A (11-20) slab of ZnRh2Sr (film thickness ~11 Å, plane indexed on the ordered lattice, Co replacing the outermost Rh atoms) was studied in HISS, where its density of states within about 0.2 eV of the Fermi level equals 0.269 states/eV per atom, its spin polarisation near the Fermi level equals -7.09 % and its largest spin moment on one atom equals 1.935 μB.
the Au4Nb(101) surface [I4/mmm, no. 139] (film 11.4 angstroms in thickness) was studied in GGA-PBEsol, where its density of states within about 0.2 eV of the Fermi level equals 0.603 states/eV per atom.
Within r²SCAN, a (001) slab of InZn2La (film thickness ~8 Å, plane indexed on the ordered lattice, Cd replacing the outermost In atoms) is found to have a density of states within about 0.2 eV of the Fermi level of 0.722 states/eV per atom.
An isolated sheet of manganese disulphide [R-3m, no. 166] (2 ML) was studied in LDA, where its density of states within about 0.2 eV of the Fermi level equals 0.487 states/eV per atom, its spin polarisation near the Fermi level equals -18.33 % and its largest spin moment on one atom equals 2.716 μB.
Within LDA, the ZrHf2C2N(11-20) surface [P3m1, no. 156] (film 6.5 angstroms in thickness) is found to have a density of states within about 0.2 eV of the Fermi level of 0.508 states/eV per atom.
Within r²SCAN, the (001) surface of CoNiSi2 [P21] (13.3 Å film) is found to have a density of states within about 0.2 eV of the Fermi level of 0.456 states/eV per atom.
the CuFeHf2(110) surface [Fm-3m, no. 225] (film 4.5 angstroms in thickness) was studied in r²SCAN, where its density of states within about 0.2 eV of the Fermi level equals 0.941 states/eV per atom, its spin polarisation near the Fermi level equals -22.43 % and its largest spin moment on one atom equals 1.735 μB.
Within HSE12, AuRh2Hf2 [P4/mbm, no. 127] (remark: doubtful) is found to have a density of states within about 0.2 eV of the Fermi level of 0.571 states/eV per atom.